We ran r2SCAN+rVV10 on orthorhombic FeTaGe (Pnma) and found that its magnetization M is 0.00 μB per atom. When Cu3Mn(IO3)6 (P-1) is calculated with r2SCAN (remark: the magnetic order is undecided), the magnetization M is 0.14 μB per atom. We ran r2SCAN+rVV10 on hexagonal Ir2YSi (P63/mmc) and found that its magnetization M is 0.00 μB per atom. We ran r2SCAN on cristobalite-like boron phosphate and found that its magnetization M is 0.00 μB per atom. When tetragonal ZnMgSi2As4 (I-4) is calculated with HSEsol, the magnetization M is 0.00 μB per atom. We ran r2SCAN on monoclinic Y5TeSe4 (C2/m) and found that its magnetization M is 0.00 μB per atom. We ran r2SCAN+U+rVV10 on MoNaCs2Cl6 double perovskite and found that its magnetization M is 0.00 μB per atom. We ran r2SCAN on orthorhombic Zn5Pt6Mn (Cmmm) and found that its magnetization M is 0.00 μB per atom. We ran r2SCAN+U on monoclinic Mg2MnP2O8 (P21/c) and found that its magnetization M is 0.00 μB per atom. We ran r2SCAN on tetragonal CdCuF4 (I4/mcm) and found that its magnetization M is 0.00 μB per atom. We ran r2SCAN on orthorhombic calcium thiogallate (CaGa2S4) (Imma) and found that its magnetization M is 0.00 μB per atom. We ran HSE06 on ScAl3N4 (Amm2) and found that its magnetization M is 0.00 μB per atom. We ran r2SCAN on Mo3Al2C (P4132) and found that its magnetization M is 0.00 μB per atom. When hexagonal Rh36Ni23CoLa12 (P-6m2) is calculated with r2SCAN, the magnetization M is 0.03 μB per atom. When BiCuS (Pnma) is calculated with r2SCAN, the magnetization M is 0.00 μB per atom. We ran r2SCAN on perovskite GaLuO3 and found that its magnetization M is 0.00 μB per atom. When Fe2ScSe4 (P-1) is calculated with r2SCAN, the magnetization M is 0.00 μB per atom. We ran r2SCAN+rVV10 on monoclinic SnGe2As3 (C2/m) and found that its magnetization M is 0.00 μB per atom. When monoclinic In8Sc7LaSe16 (C2/m) is calculated with r2SCAN, the magnetization M is 0.00 μB per atom. When orthorhombic Nb2Ba2O7 (Cmcm) is calculated with HSE06, the magnetization M is 0.00 μB per atom. We ran r2SCAN on rhombohedral boron carbide and found that its magnetization M is 0.00 μB per atom. When trigonal TiZr2Pb3O9 (P3m1) is calculated with r2SCAN, the magnetization M is 0.00 μB per atom. We ran r2SCAN+rVV10 on monoclinic GdNaBr4 (P2/c) and found that its magnetization M is 0.00 μB per atom. We ran r2SCAN on orthorhombic Rh3Ni3Hf2 (Pmmm) and found that its magnetization M is 0.23 μB per atom. When monoclinic RuMnAs4 (P2/m) is calculated with r2SCAN, the magnetization M is 0.00 μB per atom. When rhombohedral Nb6PbCs2Cl18 (R-3) is calculated with r2SCAN+rVV10, the magnetization M is 0.00 μB per atom. When rhombohedral Zn17ZrY (R3m) is calculated with r2SCAN, the magnetization M is 0.00 μB per atom. We ran r2SCAN on YCuSi2 (Cmcm) and found that its magnetization M is 0.00 μB per atom. We ran HSE06 on α-strontium metatantalate and found that its magnetization M is 0.00 μB per atom. We ran r2SCAN on tetragonal PbPt5Si (P4/mmm) and found that its magnetization M is 0.00 μB per atom. When tetragonal MnSmSi (P4/nmm) is calculated with r2SCAN (remark: 4f moments left out), the magnetization M is 0.00 μB per atom. We ran HSE06 on tetragonal In2Ba3O6 (I4/mmm) and found that its magnetization M is 0.00 μB per atom.